DFT results

1. Pd₄VW (No. 123): SOGGA average DOS within approximately ±0.2 eV of the Fermi level 0.877 states/eV per atom
2. SnHf₄C₂Se (No. 187): MS1 average DOS within approximately ±0.2 eV of the Fermi level 0.306 states/eV per atom
3. CuNiSr₂Sb₂ (No. 187), +2.4% biaxial strain in the (0001) plane, other dimensions held: LDA average DOS within approximately ±0.2 eV of the Fermi level 0.652 states/eV per atom, energy difference ΔE with respect to the unstrained lattice 14.98 meV per atom, mean biaxial stress (tension positive) 4.276 GPa
4. Ru₂B₃ (No. 194): SCAN average DOS within approximately ±0.2 eV of the Fermi level 0.172 states/eV per atom
5. SnCuAu₂ (No. 123): HISS+SOC average DOS within approximately ±0.2 eV of the Fermi level 0.245 states/eV per atom, avg. Fermi velocity v_F 12.55 10⁵ m/s
6. LuRh3B2 (P6/mmm): GGA-PBEsol average DOS within approximately ±0.2 eV of the Fermi level 0.372 states/eV per atom, Drude plasma energy ħω_p averaged over directions 4.922 eV, unscreened plasma energy in the basal plane 2.692 eV, unscreened plasma frequency along c 7.628 eV, ⟨ρλ⟩ (orientational average) 12.50 10⁻¹⁶ Ω m², ρλ figure of merit for basal-plane transport 33.16 10⁻¹⁶ Ω m²
7. B2 rhodium aluminide: LDA (VWN) average DOS within approximately ±0.2 eV of the Fermi level 0.309 states/eV per atom, avg. Fermi velocity v_F 5.261 10⁵ m/s
8. AlGa₃N₂Sb₂ (No. 35), on the lattice of Ga3AlN2As2: r²SCAN average DOS within approximately ±0.2 eV of the Fermi level 0.293 states/eV per atom
9. Sn3Ge2Si3 (P3m1): GGA-PBEsol average DOS within approximately ±0.2 eV of the Fermi level 0.185 states/eV per atom, isotropic shear modulus μ (Hill approximation) 28.09 GPa, isotropic Young's modulus in the Voigt–Reuss–Hill (VRH) scheme 72.75 GPa, elastic stiffness constant C11 90.43 GPa, elastic stiffness constant C12 43.19 GPa, elastic stiffness constant C13 35.33 GPa
10. CSi₃ (No. 63): r²SCAN average DOS within approximately ±0.2 eV of the Fermi level 0.079 states/eV per atom
11. PtRhRuW (No. 47), on the lattice of NbRuRhPt: HSE06 average DOS within approximately ±0.2 eV of the Fermi level 0.529 states/eV per atom, avg. Fermi velocity v_F 5.291 10⁵ m/s
12. SnHfSe₄ (No. 12): r²SCAN average DOS within approximately ±0.2 eV of the Fermi level 0.157 states/eV per atom
13. TaIr5 (Cmmm), +1.5% biaxial strain in the (001) plane, other dimensions held: LDA (VWN) average DOS within approximately ±0.2 eV of the Fermi level 0.652 states/eV per atom
14. YScCTe (P63mc): HSE06 average DOS within approximately ±0.2 eV of the Fermi level 0.109 states/eV per atom
15. WC-type hafnium monosulfide, +2.4% biaxial strain in the (11-20) plane, other dimensions held: BLYP average DOS within approximately ±0.2 eV of the Fermi level 0.080 states/eV per atom, energy difference ΔE with respect to the unstrained lattice 19.40 meV per atom, mean biaxial stress (tension positive) 6.785 GPa
16. ScAg2Ga2 (I4/mmm), on the lattice of YAg2Ga2: revTPSS average DOS within approximately ±0.2 eV of the Fermi level 0.571 states/eV per atom
17. L12 Co₃Ta: GGA-PBEsol average DOS within approximately ±0.2 eV of the Fermi level 0.971 states/eV per atom, avg. Fermi velocity v_F 2.554 10⁵ m/s
18. W₃Ta₂Hf (No. 35): HISS+SOC average DOS within approximately ±0.2 eV of the Fermi level 0.672 states/eV per atom
19. NiRuSc₂ (No. 225): MS2 average DOS within approximately ±0.2 eV of the Fermi level 0.402 states/eV per atom, avg. Fermi velocity v_F 4.352 10⁵ m/s
20. Al₇Ir (No. 65): r²SCAN average DOS within approximately ±0.2 eV of the Fermi level 0.308 states/eV per atom, isotropic shear modulus μ (Hill approximation) 52.51 GPa, isotropic Young's modulus in the Voigt–Reuss–Hill (VRH) scheme 138.7 GPa, VRH Poisson's ratio 0.321, polycrystalline longitudinal sound velocity 6.135 km s⁻¹, shear sound speed (polycrystalline) 3.152 km s⁻¹
21. Cd₂Pt₄Y₃Ca (No. 5): r²SCAN average DOS within approximately ±0.2 eV of the Fermi level 0.522 states/eV per atom
22. CdCu₂GeSeTe₃ (No. 8): optB86b-vdW average DOS within approximately ±0.2 eV of the Fermi level 0.052 states/eV per atom
23. A15 Mo3Al (Pm-3n): r²SCAN average DOS within approximately ±0.2 eV of the Fermi level 0.440 states/eV per atom
24. Sc6O (P-31m), -4.5% uniaxial strain along [0001]: r²SCAN average DOS within approximately ±0.2 eV of the Fermi level 1.331 states/eV per atom, energy difference ΔE with respect to the unstrained lattice 15.91 meV per atom, applied uniaxial stress (σ > 0 for tension) -5.485 GPa